{"compound": "Hf2ZrTiSi8", "space_group": "Pm", "system": "arsenic atom occupying a silicon lattice site (As_Si) (site 6 of 8), 1 in every 16 substituted", "method": "LDA", "lattice parameter a [angstrom]": 7.214, "unit-cell parameter b [angstrom]": 3.607, "unit cell dimension c [angstrom]": 7.319, "avg. dopant–NN distance (8 neighbors) [angstrom]": 2.680, "relative change in volume per atom [%]": 0.600}
{"compound": "Zr4Co4BiSb3", "space_group": "P-43m", "method": "PBEsol", "formation energy [eV atom⁻¹]": -0.7}
{"compound": "Al2AsSb", "space_group": "F-43m", "method": "PBEsol", "lattice parameter a [angstrom]": 11.86}
{"compound": "(010)-oriented Nb4CN surface", "space_group": "P2_1/m", "system": "d_slab = 7.8 Å", "method": "r2SCAN+rVV10", "average DOS within approximately ±0.2 eV of the Fermi level [states/eV per atom]": 0.721}
{"compound": "pyrite-type RhTe2", "system": "neutral tellurium vacancy (V_Te), 24-atom supercell, Te-rich conditions", "method": "PBEsol", "defect formation energy [eV]": 2.1}
{"compound": "(0001)-oriented hcp Ag surface", "space_group": "P6_3/mmc", "system": "d_slab = 4.7 Å", "experiment": "Ag (Fm-3m): mean surface energy = 1.1 J/m²", "method": "SevenNet-0 (machine-learned potential)", "γ_surf [J m⁻²]": 0.8}
{"compound": "SrPd5", "space_group": "P6/mmm", "system": "neutral palladium vacancy (V_Pd) (6-fold site), periodic cell with 36 atoms", "method": "vdW-DF-cx", "average DOS within approximately ±0.4 eV of the Fermi level [states/eV per atom]": 0.801}
{"compound": "MnFe", "system": "slab model of the (101) surface, thickness ≈ 8 Å, indexed as {111} in the underlying cubic cell, Pd substituted for the outermost Mn", "method": "PBEsol", "remark": "doubtful: the cells may be in different spin or electronic states, so their differences needn't come from the stated change", "average DOS within approximately ±0.2 eV of the Fermi level [states/eV per atom]": 1.202}
{"compound": "(110)-oriented H4NBr phase IV surface", "system": "d_slab = 8.4 Å", "method": "PBE0@PBE", "CBM depth below vacuum [eV]": 1.2}
{"compound": "CuPt", "space_group": "P4/mmm", "system": "neutral hydrogen interstitial (H_i), 24-atom supercell, Pt-rich conditions", "method": "PBE", "defect formation energy [eV]": 0.4}
{"compound": "(11-20)-oriented NiAs-type MnSb surface", "system": "d_slab = 4.1 Å", "method": "PBE", "magnetic moment per atom [μ_B/atom]": 1.5}
{"compound": "TiVI6", "space_group": "P-31m", "system": "neutral carbon interstitial (C_i), 24-atom simulation cell, with respect to the elemental phases", "method": "PBE", "remark": "doubtful: it includes the strain energy of another functional's geometry", "defect formation energy [eV]": 3.3}
{"compound": "WMo2S6", "space_group": "Cm", "system": "neutral S vacancy (site 5 of 6), 27-atom cell", "method": "HSE06@PBE", "calculated highest occupied to lowest unoccupied eigenvalue gap [eV]": 0.748}
{"compound": "(110)-oriented LaNi2SiGe surface", "space_group": "I4mm", "system": "d_slab = 4.1 Å", "method": "PBEsol", "average nearest-neighbor distance [angstrom]": 2.370, "film thickness measured between the outermost atomic centers [angstrom]": 2.894, "smallest interatomic separation [angstrom]": 2.288}
{"compound": "W2S3Se", "space_group": "Pm", "system": "two-dimensional structure, number of layers: 3", "method": "PBE+D3(BJ)", "calculated VBM–CBM gap [eV]": 1.1}
{"compound": "In2GaAl3N6", "space_group": "Cm", "system": "neutral aluminum vacancy (V_Al) (site 2 of 3), periodic cell with 36 atoms", "method": "PBEsol", "mean radial shift ⟨Δr⟩ of the defect's first neighbours (negative if inward) [angstrom]": 0.287, "maximum atomic displacement in the host lattice [angstrom]": 0.331}